DFT results

We ran r²SCAN on a neutral Pd vacancy in La3Pd (Cmcm) (24-atom cell) and found that its average nearest-neighbor outward relaxation at the defect site is -0.022 Å and its largest host-atom relaxation distance is 0.110 Å.

When a neutral sulfur antisite on the selenium site (S<sub>Se</sub>) (site 2 of 5) in ordered In<sub>0.375</sub>Ga<sub>0.625</sub>Se<sub>0.625</sub>S<sub>0.375</sub> (P3m1) (64-atom simulation cell) is calculated with r2SCAN+D3(BJ), the average nearest-neighbor outward relaxation at the defect site is -0.038 Å and the largest host-atom relaxation distance is 0.038 Å.

When a neutral Rh vacancy (site 3 of 4) in Ti2MoRh9 (P4/mmm) (48-atom cell) is calculated with r²SCAN, the average nearest-neighbor outward relaxation at the defect site is -0.022 Å and the largest host-atom relaxation distance is 0.033 Å.

When a neutral missing oxygen atom (v<sub>O</sub>) in Cd<sub>2</sub>OS (Cmc2<sub>1</sub>) (32-atom simulation cell) is calculated with r²SCAN, the average nearest-neighbor outward relaxation at the defect site is -0.138 Å and the largest host-atom relaxation distance is 0.414 Å.

When a neutral zirconium antisite on the palladium site (Zr<sub>Pd</sub>) in Zr<sub>2</sub>RuPd (P4/mmm) (32-atom simulation cell) is calculated with r²SCAN, the average nearest-neighbor outward relaxation at the defect site is 0.028 Å and the largest host-atom relaxation distance is 0.043 Å.

When a neutral missing indium atom (v<sub>In</sub>) in ZnBiInS<sub>4</sub> (Imma) (28-atom simulation cell) is calculated with r²SCAN, the average nearest-neighbor outward relaxation at the defect site is -0.024 Å and the largest host-atom relaxation distance is 0.524 Å.

When a neutral missing phosphorus atom (v<sub>P</sub>) in Ga<sub>7</sub>P<sub>2</sub>As<sub>5</sub> (I-4m2) (28-atom simulation cell) is calculated with r²SCAN, the average nearest-neighbor outward relaxation at the defect site is -0.106 Å and the largest host-atom relaxation distance is 0.933 Å.

When a neutral Se-on-S antisite (site 2 of 3) in Pb7SnS4Se4 (P2/m) (32-atom cell) is calculated with r²SCAN, the average nearest-neighbor outward relaxation at the defect site is 0.054 Å and the largest host-atom relaxation distance is 0.057 Å.

When a neutral nickel antisite on the iron site (Ni<sub>Fe</sub>) (next to 9 Fe and 3 Mn) in MnFe<sub>2</sub>Ni (P3m1) (36-atom simulation cell) is calculated with r²SCAN (remark: doubtful: the cells may differ in a second way, such as a distortion that only some of them made, so their differences needn't come from the stated change), the average nearest-neighbor outward relaxation at the defect site is -0.003 Å and the largest host-atom relaxation distance is 0.089 Å.

We ran r²SCAN on a neutral missing gallium atom (v<sub>Ga</sub>) in Ti<sub>2</sub>Ru<sub>3</sub>Ga (P4/mmm) (24-atom simulation cell) and found that its average nearest-neighbor outward relaxation at the defect site is -0.014 Å and its largest host-atom relaxation distance is 0.063 Å.

We ran r2SCAN+D3(BJ) on a neutral missing vanadium atom (Va<sub>V</sub>) (site 1 of 2) in VSe<sub>2</sub> (vanadium diselenide) (P6<sub>3</sub>/mmc) (36-atom simulation cell) and found that its average nearest-neighbor outward relaxation at the defect site is -0.092 Å and its largest host-atom relaxation distance is 0.190 Å.

We ran r²SCAN on a neutral zinc antisite on the indium site (Zn<sub>In</sub>) in ZnIn<sub>2</sub>Se<sub>4</sub> (zinc indium selenide) (P-42m) (28-atom simulation cell) and found that its average nearest-neighbor outward relaxation at the defect site is -0.134 Å and its largest host-atom relaxation distance is 0.137 Å.

When a neutral vanadium antisite on the niobium site (site 4 of 4) in NbVCo<sub>2</sub>Ge<sub>2</sub> (Pm) (48-atom simulation cell) is calculated with HSE06, the average nearest-neighbor outward relaxation at the defect site is -0.057 Å and the largest host-atom relaxation distance is 0.058 Å.

We ran PBEsol on a neutral missing silver atom (v<sub>Ag</sub>) in KAg<sub>3</sub>CdC<sub>6</sub>N<sub>6</sub> (P312) (34-atom simulation cell) and found that its average nearest-neighbor outward relaxation at the defect site is 0.215 Å and its largest host-atom relaxation distance is 0.821 Å.

We ran r²SCAN on a neutral Al-on-Nb antisite in NbWAlC (P-3m1) (32-atom cell) and found that its average nearest-neighbor outward relaxation at the defect site is -0.020 Å and its largest host-atom relaxation distance is 0.030 Å.

We ran r2SCAN+rVV10 on a neutral Nb vacancy (site 1 of 2) in Nb2WSe2Te4 (P3m1) (36-atom cell) and found that its average nearest-neighbor outward relaxation at the defect site is 0.013 Å and its largest host-atom relaxation distance is 0.104 Å.

We ran r²SCAN on a neutral missing nickel atom (v<sub>Ni</sub>) (next to 8 Ni and 2 P) in HfNi<sub>11</sub>P (C2/m) (26-atom simulation cell) and found that its average nearest-neighbor outward relaxation at the defect site is -0.088 Å and its largest host-atom relaxation distance is 0.140 Å.

We ran PBEsol on a neutral missing uranium atom (v<sub>U</sub>) in UIrSn (P-62m) (27-atom simulation cell) and found that its average nearest-neighbor outward relaxation at the defect site is -0.013 Å and its largest host-atom relaxation distance is 0.293 Å.

When a neutral missing indium atom (v<sub>In</sub>) in PdAu<sub>4</sub>In (C2/m) (36-atom simulation cell) is calculated with r²SCAN, the average nearest-neighbor outward relaxation at the defect site is -0.053 Å and the largest host-atom relaxation distance is 0.096 Å.

When a neutral aluminum antisite on the platinum site (Al<sub>Pt</sub>) (12-fold site) in Pt<sub>2</sub>PdAl (Fmmm) (32-atom simulation cell) is calculated with r²SCAN, the average nearest-neighbor outward relaxation at the defect site is -0.014 Å and the largest host-atom relaxation distance is 0.165 Å.

We ran r²SCAN on a neutral Zn vacancy (site 1 of 4) in ZnO (R3m) (32-atom cell) and found that its average nearest-neighbor outward relaxation at the defect site is 0.178 Å and its largest host-atom relaxation distance is 0.202 Å.

We ran r²SCAN on a neutral missing phosphorus atom (v<sub>P</sub>) (site 2 of 3) in In<sub>3</sub>P<sub>2</sub>As (C2) (36-atom simulation cell) and found that its average nearest-neighbor outward relaxation at the defect site is -0.280 Å and its largest host-atom relaxation distance is 0.461 Å.

We ran HSE06 on a neutral missing oxygen atom (v<sub>O</sub>) (site 2 of 2) in K<sub>2</sub>SnTeO<sub>6</sub> (R3) (30-atom simulation cell) and found that its average nearest-neighbor outward relaxation at the defect site is 0.112 Å and its largest host-atom relaxation distance is 0.367 Å.

When a neutral magnesium antisite on the nickel site (Mg<sub>Ni</sub>) in MgCu4Sn-type MgPrNi<sub>4</sub> (24-atom simulation cell) is calculated with PBEsol, the average nearest-neighbor outward relaxation at the defect site is 0.048 Å and the largest host-atom relaxation distance is 0.096 Å.

When a neutral missing oxygen atom (v<sub>O</sub>) (site 2 of 2) in ordered Ba<sub>0.125</sub>Sr<sub>0.875</sub>TiO<sub>3</sub> (Pm-3m) (40-atom simulation cell) is calculated with r²SCAN, the average nearest-neighbor outward relaxation at the defect site is 0.083 Å and the largest host-atom relaxation distance is 0.146 Å.

We ran HSE06 on a neutral Se vacancy (site 3 of 6) in MgCd3Zn2Se6 (P3m1) (48-atom cell) and found that its average nearest-neighbor outward relaxation at the defect site is -0.403 Å and its largest host-atom relaxation distance is 0.723 Å.

When a neutral missing tellurium atom (v<sub>Te</sub>) (site 4 of 4) in ordered Cd<sub>0.8</sub>Zn<sub>0.2</sub>Se<sub>0.2</sub>Te<sub>0.8</sub> (Cm) (30-atom simulation cell) is calculated with PBEsol, the average nearest-neighbor outward relaxation at the defect site is -0.449 Å and the largest host-atom relaxation distance is 0.862 Å.

We ran r²SCAN on a neutral missing indium atom (v<sub>In</sub>) in Ta<sub>4</sub>InC<sub>2</sub>As (P-6m2) (32-atom simulation cell) and found that its average nearest-neighbor outward relaxation at the defect site is -0.007 Å and its largest host-atom relaxation distance is 0.062 Å.

We ran r²SCAN on a neutral missing aluminum atom (v<sub>Al</sub>) (site 2 of 3) in In<sub>2</sub>GaAl<sub>3</sub>P<sub>6</sub> (P3m1) (36-atom simulation cell) and found that its average nearest-neighbor outward relaxation at the defect site is -0.007 Å and its largest host-atom relaxation distance is 0.347 Å.

When a neutral O vacancy (site 3 of 4) in Ag2CuPO4 (P1) (32-atom cell) is calculated with r²SCAN, the average nearest-neighbor outward relaxation at the defect site is -0.131 Å and the largest host-atom relaxation distance is 0.848 Å.

When a neutral missing zinc atom (v<sub>Zn</sub>) (site 2 of 3) in ScAu<sub>4</sub>Zn<sub>3</sub> (P4/mmm) (32-atom simulation cell) is calculated with r²SCAN, the average nearest-neighbor outward relaxation at the defect site is 0.001 Å and the largest host-atom relaxation distance is 0.260 Å.

When a neutral missing hafnium atom (v<sub>Hf</sub>) (next to 4 Au, 6 Hf and 3 Zn) in Hf<sub>4</sub>AuZn<sub>3</sub> (Pmm2) (32-atom simulation cell) is calculated with r²SCAN, the average nearest-neighbor outward relaxation at the defect site is -0.011 Å and the largest host-atom relaxation distance is 0.141 Å.